Relaxed structures from a DFT study of interstitial N at the 1/2⟨110⟩ 60° dislocation in Au (Fm-3m)

They can include metastable forms and reference structures, such as a clean host or a free molecule. Learned potentials proposed many of the starting structures, and made any amorphous part.

The defect in the dipole's cell (Au630N), relaxed in PBEsol with the first 423 atoms held:
631
Lattice="43.9403 0 -0.7218 1.2405 28.2963 0.7132 0 0 8.6613" pbc="T T T"
Au 36.045 0.956 -0.277
Au 42.462 10.467 -0.264
Au 44.093 12.923 -0.321
Au 37.706 3.279 -0.156
Au 29.203 5.614 -0.243
Au 34.266 5.583 -0.192
Au 24.117 5.735 -0.234
Au 30.933 7.942 -0.177
Au 25.957 8.037 -0.189
Au 40.888 8.031 -0.162
Au 37.557 10.347 -0.157
Au 39.202 12.779 -0.186
Au 40.848 15.215 -0.201
Au 42.473 17.647 -0.219
Au 41.219 1.049 -0.068
Au 39.33 5.637 -0.109
Au 35.922 7.942 -0.146
Au 32.637 10.303 -0.128
Au 42.842 3.41 -0.025
Au 3.418 10.666 0.269
Au 39.146 24.696 0.317
Au 1.867 8.208 0.388
Au 1.799 15.387 0.369
Au 40.818 26.998 0.543
Au 42.774 22.468 0.58
Au 0.494 5.775 0.713
Au 44.384 24.811 0.692
Au 2.457 1.239 0.805
Au 4.097 3.591 0.917
Au 7.662 1.351 1.085
Au 18.012 1.334 1.193
Au 12.848 1.4 1.218
Au 35.143 3.259 1.212
Au 19.751 3.582 1.217
Au 31.735 5.588 1.218
Au 26.666 5.664 1.198
Au 21.545 5.822 1.233
Au 5.761 5.899 1.224
Au 43.357 8.107 1.224
Au 40.011 10.398 1.245
Au 41.647 12.837 1.196
Au 43.294 15.285 1.17
Au 38.634 0.983 1.28
Au 9.334 3.659 1.262
Au 14.542 3.7 1.284
Au 36.798 5.597 1.295
Au 16.305 5.97 1.303
Au 33.429 7.931 1.283
Au 28.44 7.978 1.257
Au 38.409 7.977 1.301
Au 23.492 8.119 1.263
Au 18.646 8.322 1.307
Au 30.175 10.324 1.317
Au 35.1 10.313 1.308
Au 25.274 10.454 1.323
Au 36.76 12.731 1.304
Au 38.409 15.168 1.304
Au 40.026 17.601 1.315
Au 41.597 20.023 1.274
Au 43.805 1.14 1.448
Au 40.27 3.332 1.357
Au 41.872 5.698 1.374
Au 11.007 5.981 1.366
Au 9.122 8.33 1.445
Au 13.89 8.419 1.369
Au 20.42 10.669 1.357
Au 15.572 10.831 1.417
Au 10.721 10.801 1.496
Au 12.356 13.234 1.533
Au 17.24 13.196 1.471
Au 4.005 22.616 1.545
Au 2.067 27.171 1.468
Au 5.866 10.718 1.619
Au 7.485 13.149 1.627
Au 9.132 15.587 1.625
Au 14.023 15.634 1.564
Au 10.79 18.008 1.618
Au 15.715 18.008 1.606
Au 7.477 20.34 1.625
Au 12.456 20.394 1.639
Au 9.081 22.722 1.625
Au 5.604 24.982 1.56
Au 7.237 27.334 1.633
Au 4.296 8.295 1.67
Au 4.246 15.476 1.737
Au 5.88 17.917 1.686
Au 2.531 20.204 1.712
Au 40.108 22.419 1.679
Au 14.144 22.739 1.703
Au 10.732 25.063 1.705
Au 0.971 10.565 1.813
Au 2.598 13.026 1.765
Au 0.98 17.745 1.847
Au 15.841 25.058 1.786
Au 38.207 26.967 1.826
Au 12.407 27.382 1.825
Au 17.54 27.356 1.858
Au 41.772 24.726 1.986
Au 43.414 27.073 2.108
Au 1.488 3.501 2.22
Au 3.093 5.848 2.314
Au 5.052 1.319 2.366
Au 36.045 0.956 2.61
Au 10.262 1.38 2.627
Au 6.723 3.623 2.591
Au 29.203 5.614 2.644
Au 42.462 10.467 2.623
Au 44.093 12.923 2.566
Au 44.024 20.101 2.555
Au 15.429 1.388 2.66
Au 37.706 3.279 2.731
Au 11.938 3.695 2.737
Au 17.148 3.66 2.698
Au 34.266 5.583 2.695
Au 24.117 5.735 2.653
Au 18.942 5.908 2.709
Au 30.933 7.942 2.711
Au 35.922 7.942 2.741
Au 25.957 8.037 2.698
Au 40.888 8.031 2.725
Au 21.054 8.219 2.725
Au 37.557 10.347 2.73
Au 39.202 12.779 2.701
Au 40.848 15.215 2.687
Au 42.473 17.647 2.668
Au 41.219 1.049 2.819
Au 39.33 5.637 2.779
Au 8.383 5.939 2.796
Au 13.651 5.997 2.784
Au 11.514 8.386 2.846
Au 16.263 8.397 2.781
Au 32.637 10.303 2.759
Au 22.843 10.556 2.78
Au 17.998 10.77 2.828
Au 42.842 3.41 2.863
Au 13.146 10.839 2.897
Au 19.678 13.114 2.891
Au 14.798 13.238 2.943
Au 1.439 22.538 2.922
Au 3.031 24.902 2.941
Au 6.713 8.3 2.967
Au 8.297 10.752 2.992
Au 9.92 13.196 3.019
Au 11.576 15.624 3.033
Au 16.472 15.608 2.99
Au 6.548 22.679 3.028
Au 4.653 27.264 2.984
Au 5.044 13.1 3.134
Au 6.69 15.538 3.118
Au 8.333 17.971 3.086
Au 13.252 18.023 3.052
Au 4.998 20.283 3.091
Au 9.963 20.378 3.069
Au 14.952 20.387 3.098
Au 11.613 22.74 3.112
Au 8.168 25.039 3.072
Au 3.418 10.666 3.156
Au 3.428 17.845 3.199
Au 39.146 24.696 3.204
Au 13.289 25.069 3.204
Au 9.827 27.364 3.191
Au 1.867 8.208 3.275
Au 1.799 15.387 3.256
Au 14.975 27.384 3.3
Au 40.818 26.998 3.43
Au 42.774 22.468 3.467
Au 0.494 5.775 3.6
Au 44.384 24.811 3.579
Au 2.457 1.239 3.692
Au 4.097 3.591 3.804
Au 7.662 1.351 3.972
Au 18.012 1.334 4.08
Au 12.848 1.4 4.105
Au 35.143 3.259 4.099
Au 19.751 3.582 4.104
Au 9.334 3.659 4.149
Au 31.735 5.588 4.105
Au 26.666 5.664 4.085
Au 21.545 5.822 4.12
Au 5.761 5.899 4.111
Au 28.44 7.978 4.144
Au 43.357 8.107 4.111
Au 40.011 10.398 4.132
Au 41.647 12.837 4.083
Au 43.294 15.285 4.057
Au 38.634 0.983 4.167
Au 40.27 3.332 4.244
Au 14.542 3.7 4.171
Au 36.798 5.597 4.182
Au 16.305 5.97 4.191
Au 33.429 7.931 4.17
Au 38.409 7.977 4.188
Au 23.492 8.119 4.15
Au 18.646 8.322 4.194
Au 30.175 10.324 4.204
Au 35.1 10.313 4.195
Au 25.274 10.454 4.21
Au 20.42 10.669 4.245
Au 36.76 12.731 4.191
Au 38.409 15.168 4.191
Au 40.026 17.601 4.202
Au 41.597 20.023 4.161
Au 43.805 1.14 4.335
Au 41.872 5.698 4.261
Au 11.007 5.981 4.253
Au 9.122 8.33 4.332
Au 13.89 8.419 4.257
Au 15.572 10.831 4.304
Au 10.721 10.801 4.383
Au 12.356 13.234 4.42
Au 17.24 13.196 4.358
Au 4.005 22.616 4.433
Au 5.604 24.982 4.447
Au 2.067 27.171 4.355
Au 5.866 10.718 4.506
Au 7.485 13.149 4.514
Au 9.132 15.587 4.512
Au 14.023 15.634 4.451
Au 10.79 18.008 4.505
Au 15.715 18.008 4.493
Au 7.477 20.34 4.512
Au 12.456 20.394 4.526
Au 9.081 22.722 4.512
Au 7.237 27.334 4.52
Au 4.296 8.295 4.557
Au 4.246 15.476 4.624
Au 5.88 17.917 4.573
Au 2.531 20.204 4.599
Au 40.108 22.419 4.566
Au 14.144 22.739 4.59
Au 10.732 25.063 4.592
Au 0.971 10.565 4.7
Au 2.598 13.026 4.652
Au 0.98 17.745 4.734
Au 15.841 25.058 4.673
Au 38.207 26.968 4.713
Au 12.407 27.382 4.712
Au 17.54 27.356 4.746
Au 41.772 24.726 4.873
Au 43.414 27.073 4.996
Au 1.488 3.501 5.107
Au 3.093 5.848 5.201
Au 5.052 1.319 5.253
Au 44.024 20.101 5.442
Au 36.045 0.956 5.497
Au 10.262 1.38 5.514
Au 15.429 1.388 5.547
Au 6.723 3.623 5.478
Au 29.203 5.614 5.531
Au 24.117 5.735 5.54
Au 42.462 10.467 5.51
Au 44.093 12.923 5.453
Au 37.706 3.279 5.618
Au 11.938 3.695 5.624
Au 17.148 3.66 5.586
Au 34.266 5.583 5.582
Au 18.942 5.908 5.596
Au 30.933 7.942 5.598
Au 35.922 7.942 5.628
Au 25.957 8.037 5.586
Au 40.888 8.031 5.612
Au 21.054 8.219 5.612
Au 32.637 10.303 5.647
Au 37.557 10.347 5.617
Au 39.202 12.779 5.588
Au 40.848 15.215 5.574
Au 42.473 17.647 5.555
Au 41.219 1.049 5.706
Au 39.33 5.637 5.666
Au 8.383 5.94 5.683
Au 13.651 5.997 5.671
Au 11.514 8.386 5.733
Au 16.263 8.397 5.668
Au 22.843 10.556 5.667
Au 17.998 10.77 5.715
Au 42.842 3.41 5.75
Au 13.145 10.839 5.784
Au 19.678 13.114 5.778
Au 14.798 13.238 5.83
Au 1.439 22.538 5.809
Au 3.031 24.902 5.828
Au 6.713 8.3 5.855
Au 8.297 10.752 5.879
Au 9.92 13.196 5.906
Au 11.576 15.624 5.92
Au 16.472 15.608 5.877
Au 13.252 18.023 5.939
Au 6.548 22.679 5.916
Au 4.653 27.264 5.871
Au 3.418 10.666 6.043
Au 5.044 13.1 6.021
Au 6.69 15.538 6.005
Au 8.333 17.971 5.973
Au 4.998 20.283 5.978
Au 9.963 20.378 5.956
Au 14.952 20.387 5.985
Au 11.613 22.74 5.999
Au 8.168 25.039 5.959
Au 1.799 15.387 6.143
Au 3.428 17.845 6.086
Au 39.146 24.696 6.091
Au 13.289 25.069 6.091
Au 9.827 27.364 6.078
Au 1.867 8.208 6.162
Au 14.975 27.384 6.187
Au 40.818 26.998 6.317
Au 42.774 22.468 6.354
Au 0.494 5.775 6.487
Au 44.384 24.811 6.466
Au 2.457 1.239 6.579
Au 4.097 3.591 6.692
Au 7.662 1.351 6.859
Au 43.294 15.285 6.944
Au 18.012 1.334 6.968
Au 12.848 1.4 6.992
Au 35.143 3.259 6.987
Au 19.751 3.582 6.991
Au 9.334 3.659 7.037
Au 31.735 5.588 6.992
Au 26.666 5.664 6.973
Au 21.545 5.822 7.007
Au 5.761 5.899 6.998
Au 28.44 7.978 7.031
Au 23.492 8.119 7.038
Au 43.357 8.107 6.999
Au 40.011 10.398 7.019
Au 41.647 12.837 6.971
Au 41.597 20.023 7.048
Au 38.634 0.983 7.053
Au 40.27 3.332 7.131
Au 14.542 3.7 7.058
Au 36.798 5.597 7.069
Au 41.872 5.698 7.149
Au 11.007 5.981 7.14
Au 16.305 5.97 7.078
Au 33.429 7.931 7.057
Au 38.409 7.977 7.075
Au 18.646 8.322 7.081
Au 13.89 8.419 7.144
Au 30.175 10.324 7.091
Au 35.1 10.313 7.083
Au 25.274 10.454 7.098
Au 20.42 10.669 7.131
Au 36.76 12.731 7.079
Au 38.409 15.168 7.079
Au 40.026 17.601 7.09
Au 43.805 1.14 7.223
Au 9.122 8.33 7.219
Au 15.572 10.831 7.191
Au 17.24 13.196 7.245
Au 2.067 27.171 7.242
Au 10.721 10.801 7.27
Au 12.356 13.234 7.307
Au 14.023 15.634 7.338
Au 4.005 22.616 7.32
Au 5.604 24.982 7.334
Au 4.296 8.295 7.444
Au 5.866 10.718 7.393
Au 7.485 13.149 7.402
Au 9.132 15.587 7.399
Au 10.79 18.008 7.392
Au 15.715 18.008 7.38
Au 7.477 20.34 7.399
Au 12.456 20.394 7.413
Au 9.081 22.722 7.399
Au 7.237 27.334 7.407
Au 2.598 13.026 7.539
Au 4.246 15.476 7.511
Au 5.88 17.917 7.461
Au 2.531 20.204 7.486
Au 40.108 22.419 7.454
Au 14.144 22.739 7.477
Au 10.732 25.063 7.479
Au 0.971 10.565 7.586
Au 0.98 17.745 7.621
Au 15.841 25.058 7.56
Au 38.207 26.967 7.601
Au 12.407 27.382 7.599
Au 17.54 27.356 7.633
Au 41.772 24.726 7.76
Au 43.414 27.073 7.883
Au 1.488 3.502 7.994
Au 5.052 1.319 8.14
Au 3.093 5.848 8.088
Au 44.024 20.101 8.33
Au 10.262 1.38 8.401
Au 15.429 1.388 8.434
Au 6.723 3.623 8.365
Au 11.938 3.695 8.511
Au 17.148 3.66 8.472
Au 18.942 5.908 8.483
Au 21.054 8.219 8.499
Au 8.383 5.939 8.569
Au 13.651 5.997 8.558
Au 11.514 8.386 8.62
Au 16.263 8.397 8.555
Au 22.843 10.556 8.554
Au 17.998 10.77 8.602
Au 6.713 8.3 8.741
Au 13.146 10.839 8.671
Au 19.678 13.114 8.665
Au 14.798 13.238 8.717
Au 1.439 22.538 8.695
Au 3.031 24.902 8.715
Au 8.297 10.752 8.766
Au 9.92 13.196 8.793
Au 11.576 15.624 8.807
Au 16.472 15.608 8.764
Au 13.252 18.023 8.826
Au 9.963 20.378 8.843
Au 6.548 22.679 8.802
Au 8.168 25.039 8.846
Au 4.653 27.264 8.757
Au 5.044 13.1 8.908
Au 6.69 15.538 8.892
Au 8.333 17.971 8.86
Au 4.998 20.283 8.865
Au 14.952 20.387 8.872
Au 11.613 22.74 8.886
Au 3.428 17.845 8.973
Au 13.289 25.069 8.977
Au 9.827 27.364 8.965
Au 14.975 27.384 9.074
Au 30.895 0.946 -0.364
Au 25.776 1.041 -0.354
Au 20.594 1.262 -0.284
Au 27.489 3.314 -0.302
Au 32.584 3.259 -0.278
Au 22.347 3.496 -0.265
Au 27.718 10.364 -0.126
Au 29.422 12.705 -0.069
Au 34.32 12.697 -0.108
Au 35.978 15.122 -0.093
Au 37.6 17.565 -0.063
Au 24.531 12.885 -0.039
Au 31.105 15.067 -0.024
Au 26.209 15.186 0.026
Au 32.756 17.484 0.021
Au 39.182 20.019 -0.031
Au 21.353 15.455 0.068
Au 27.912 17.459 0.112
Au 23.059 17.797 0.13
Au 34.383 19.937 0.082
Au 37.504 22.377 0.133
Au 29.646 19.837 0.163
Au 24.836 20.144 0.196
Au 19.922 20.295 0.215
Au 32.339 22.335 0.158
Au 28.76 24.654 0.236
Au 33.975 24.653 0.21
Au 21.718 22.611 0.27
Au 23.491 24.89 0.312
Au 30.451 26.937 0.279
Au 35.619 26.957 0.311
Au 25.26 27.128 0.329
Au 26.805 22.54 0.4
Au 20.101 27.301 0.399
Au 33.461 0.947 1.107
Au 28.337 0.966 1.077
Au 23.183 1.172 1.117
Au 30.035 3.271 1.143
Au 24.933 3.39 1.155
Au 31.876 12.685 1.358
Au 26.972 12.775 1.392
Au 22.107 13.009 1.425
Au 33.546 15.088 1.387
Au 35.18 17.519 1.427
Au 28.661 15.089 1.454
Au 23.785 15.348 1.49
Au 18.917 15.543 1.53
Au 30.341 17.451 1.512
Au 36.774 19.984 1.487
Au 25.479 17.682 1.552
Au 20.623 17.886 1.589
Au 32.005 19.903 1.557
Au 27.238 20.016 1.617
Au 29.615 22.345 1.629
Au 34.901 22.344 1.572
Au 22.387 20.227 1.653
Au 17.439 20.349 1.66
Au 24.246 22.55 1.71
Au 19.186 22.668 1.721
Au 31.346 24.621 1.655
Au 36.546 24.668 1.673
Au 33.02 26.929 1.728
Au 27.864 26.992 1.739
Au 26.054 24.832 1.753
Au 20.925 24.962 1.774
Au 22.667 27.232 1.81
Au 30.891 0.939 2.524
Au 25.778 1.045 2.537
Au 20.595 1.26 2.605
Au 27.49 3.314 2.585
Au 32.584 3.257 2.609
Au 22.348 3.493 2.625
Au 27.718 10.365 2.762
Au 29.424 12.707 2.821
Au 34.321 12.697 2.779
Au 24.535 12.897 2.848
Au 35.978 15.123 2.794
Au 37.6 17.565 2.824
Au 31.112 15.066 2.864
Au 26.215 15.229 2.909
Au 32.766 17.48 2.91
Au 39.183 20.019 2.854
Au 21.355 15.454 2.954
Au 27.901 17.561 2.968
Au 23.058 17.799 3.017
Au 18.174 17.955 3.043
Au 29.622 19.92 3.026
Au 34.381 19.934 2.969
Au 32.254 22.325 3.031
Au 37.494 22.376 3.019
Au 24.83 20.149 3.083
Au 19.917 20.292 3.103
Au 26.876 22.456 3.123
Au 28.705 24.649 3.121
Au 33.938 24.634 3.095
Au 21.706 22.61 3.155
Au 16.665 22.715 3.164
Au 23.461 24.904 3.198
Au 18.382 25.019 3.233
Au 30.434 26.923 3.167
Au 35.605 26.947 3.197
Au 25.242 27.156 3.216
Au 20.1 27.301 3.286
Au 33.459 0.945 3.992
Au 28.333 0.965 3.965
Au 23.184 1.164 4.013
Au 30.033 3.271 4.03
Au 24.933 3.389 4.042
Au 31.877 12.685 4.247
Au 26.972 12.786 4.272
Au 22.108 13.009 4.311
Au 28.657 15.113 4.324
Au 33.548 15.086 4.277
Au 35.181 17.518 4.318
Au 23.784 15.349 4.376
Au 18.917 15.542 4.417
Au 30.342 17.462 4.371
Au 25.478 17.685 4.438
Au 32.009 19.9 4.437
Au 36.774 19.983 4.372
Au 20.623 17.887 4.477
Au 27.241 20.021 4.505
Au 22.386 20.226 4.54
Au 17.439 20.349 4.548
Au 29.585 22.336 4.503
Au 34.892 22.342 4.451
Au 31.33 24.612 4.541
Au 24.224 22.551 4.568
Au 19.187 22.668 4.609
Au 36.545 24.665 4.555
Au 26.037 24.846 4.581
Au 33.014 26.924 4.613
Au 27.862 26.984 4.631
Au 20.924 24.961 4.668
Au 22.667 27.228 4.707
Au 30.888 0.941 5.409
Au 25.776 1.039 5.425
Au 20.594 1.26 5.492
Au 27.488 3.314 5.472
Au 32.582 3.258 5.494
Au 22.347 3.493 5.511
Au 27.718 10.367 5.647
Au 29.422 12.712 5.703
Au 34.321 12.696 5.667
Au 24.532 12.89 5.734
Au 31.105 15.071 5.748
Au 35.978 15.122 5.682
Au 37.601 17.565 5.712
Au 39.182 20.018 5.741
Au 26.21 15.204 5.792
Au 21.354 15.455 5.84
Au 27.913 17.493 5.825
Au 32.757 17.482 5.798
Au 23.059 17.798 5.905
Au 18.174 17.957 5.93
Au 29.653 19.849 5.886
Au 34.383 19.935 5.859
Au 32.32 22.329 5.901
Au 37.503 22.376 5.904
Au 26.752 22.54 5.852
Au 24.834 20.147 5.968
Au 19.922 20.295 5.991
Au 21.714 22.611 6.048
Au 28.741 24.633 6.009
Au 33.967 24.646 5.977
Au 16.667 22.715 6.051
Au 23.487 24.887 6.09
Au 18.381 25.019 6.121
Au 30.438 26.926 6.053
Au 35.616 26.954 6.081
Au 25.258 27.126 6.115
Au 20.1 27.301 6.175
Au 28.331 0.966 6.851
Au 33.467 0.955 6.88
Au 23.184 1.162 6.896
Au 30.033 3.271 6.916
Au 24.931 3.389 6.928
Au 31.874 12.686 7.133
Au 26.972 12.774 7.16
Au 22.105 13.007 7.198
Au 28.657 15.095 7.215
Au 33.544 15.088 7.163
Au 35.179 17.519 7.203
Au 23.78 15.337 7.264
Au 18.917 15.543 7.304
Au 30.333 17.45 7.272
Au 25.478 17.631 7.328
Au 32.004 19.903 7.331
Au 36.776 19.982 7.26
Au 34.918 22.345 7.34
Au 20.624 17.888 7.363
Au 27.241 19.778 7.388
Au 22.395 20.23 7.427
Au 17.441 20.35 7.435
N 27.828 21.788 7.433
Au 29.875 22.323 7.395
Au 31.397 24.656 7.429
Au 36.553 24.669 7.444
Au 24.263 22.546 7.478
Au 19.189 22.67 7.497
Au 26.08 24.791 7.501
Au 33.042 26.947 7.499
Au 27.866 26.972 7.513
Au 20.93 24.961 7.553
Au 22.672 27.224 7.589
Au 18.174 17.957 8.817
Au 16.666 22.715 8.937
Au 18.381 25.019 9.006
